Task: estimate the r2SCAN meta-GGA result for intermetallic CaSc₂Pd₄Ga (#166).
Answer: colour parameter L* 71, redness (a*) -2, b* value 6 and C* value in CIELAB color space 7

Task: estimate the r2SCAN meta-GGA result for intermetallic La₈RuIr₂Pt (#10).
Answer: plasma energy ħω_p 2.47 eV, root-mean-square Fermi velocity 3.09 ×10⁵ m/s, interconnect figure of merit ρλ 26.6 ×10⁻¹⁶ Ω m², minimum plasma frequency 2.37 eV, plasma frequency along the direction where it is highest 2.61 eV and resistivity scaling figure of merit ρλ for the best axis 24.4 ×10⁻¹⁶ Ω m²